First-principles data

At the EAM (force field) level, a (001)-oriented TiAl2 surface (I41/amd) (18.1 Å thick film) shows a surface formation energy of 1.09 J/m2.
At the HSE06@PBE level, an isolated sheet of ZnSnBr6 shows a conduction band minimum below the vacuum level of 4.69 eV.
At the PBEsol level, Ge substituting for Al in Sc3AlN4 (R-3m) (1 in 4) shows a substitutional energy of 2.89 eV.
At the LDA level, a (010)-oriented Ga3AlAs4 surface (Cm) (7.9 Å thick film) shows a nearest-neighbor distance averaged over all atoms of 2.411 Å, a z_max − z_min of the slab's atomic positions of 6.430 Å and a shortest interatomic distance d_min of 2.390 Å.
According to PBE+D3(BJ), a neutral missing vanadium atom in VNbSe4 (P-6m2) (periodic cell with 24 atoms) has a density of states within about 0.4 eV of the Fermi energy of 0.704 states/eV per atom, a net spin magnetic moment per cell of 0.003 Bohr magnetons and a maximum atom-resolved spin moment of 0.000 Bohr magnetons.
According to PBEsol, a slab cut parallel to the (101) plane of MoNi (film thickness ~11 Å, {111}-oriented with respect to the parent cubic axes, Co in place of the outermost Ni) has a vacuum work function of 5.10 eV.
At the r²SCAN level, a (001)-oriented NbWTi2O8 surface (Immm) (6.8 Å thick film) shows a vacuum work function of 4.46 eV.
According to LDA, BeGeAs2 (R3m) (remark: without LO-TO splitting) has a highest Γ-point phonon frequency of 537 1/cm.